Computed values

Crystal	System	Method	Attractive force drawing N back to the surface after 55.15 fs [eV/Å]	Attractive force drawing N back to the surface after 74.76 fs [eV/Å]	Attractive force drawing N back to the surface after 97.22 fs [eV/Å]
clean GaN(10-10) surface	recoil ejection of N from the surface, 9.16 eV N recoil perpendicular to and away from the surface, site 0.91 Å below the outermost atom, 4 N–Ga surface bonds, cell area 0.99 nm², 0 K, one run	r2SCAN molecular dynamics	0.61	0.37	0.20